Simulation summary

compound; system; functional; remark; oxygen-17 quadrupolar coupling C_Q [MHz]
amorphous InGaZnO4 quenched at 3 K/ps; O atom (bonded to 3 In and 1 Ga at 2.06 to 2.35 Å), sample 7, generated by quenching, no defect introduced; LAK on r²SCAN geometries; "such values missed their lab check; a learned potential made the glass"; 2.77